At the WC level, ZrTiZnN (P2/m) shows a mean density of states in a window of roughly ±0.4 eV centred on EF of 0.571 states/eV per atom.

At the SG4 level, HfWSi (Pnma) shows a mean density of states in a window of roughly ±0.4 eV centred on EF of 0.401 states/eV per atom.

At the HSE06 hybrid DFT level, Ca4YScS6 (C2/m) shows a mean density of states in a window of roughly ±0.4 eV centred on EF of 0.275 states/eV per atom.

According to r2SCAN meta-GGA, CoTe (P63/mmc) has a mean density of states in a window of roughly ±0.4 eV centred on EF of 0.774 states/eV per atom.

According to DFT-LDA, Ta5Mo (P-1) has a mean density of states in a window of roughly ±0.4 eV centred on EF of 1.106 states/eV per atom.

According to TM, Nb3VW2 (P3m1) has a mean density of states in a window of roughly ±0.4 eV centred on EF of 1.029 states/eV per atom and a mixing enthalpy with respect to P-3m1 V2W and P-3m1 Nb2W of 27.17 meV per atom.

At the DFT (PBEsol) level, TiTaNb2Ge2 (P4mm) shows a mean density of states in a window of roughly ±0.4 eV centred on EF of 0.525 states/eV per atom.

At the mBEEF level, Zr3Al3Si2C4 (P-3m1) shows a mean density of states in a window of roughly ±0.4 eV centred on EF of 0.229 states/eV per atom.

According to DFT (PBEsol), V6Mo3MnCr2 (Cmmm) (uniaxial ε_[010] = +2.4%, ε⊥ = 0) has a mean density of states in a window of roughly ±0.4 eV centred on EF of 0.796 states/eV per atom, a ΔE vs. the undeformed cell of 7.525 meV per atom and a uniaxial stress (+ tensile, − compressive) of 7.517 GPa.

According to MS-B86bl, ZrScInAl (I4/mmm) has a mean density of states in a window of roughly ±0.4 eV centred on EF of 0.771 states/eV per atom and a mixing enthalpy with respect to P4/mmm Zr2InAl and P4/mmm Sc2InAl of 25.38 meV per atom.

According to DFT (PBEsol), MoRu (Pmmn) has a mean density of states in a window of roughly ±0.4 eV centred on EF of 0.995 states/eV per atom, a direction-averaged Drude plasma frequency of 6.701 eV and a directionally averaged resistivity–mean free path product of 6.025 10⁻¹⁶ Ω m².

According to r2SCAN meta-GGA, CrWCl4F2 (P-1) has a mean density of states in a window of roughly ±0.4 eV centred on EF of 0.414 states/eV per atom, a spin polarisation near the Fermi level of -26.04 % and a maximum atom-resolved spin moment of 3.353 μ_B.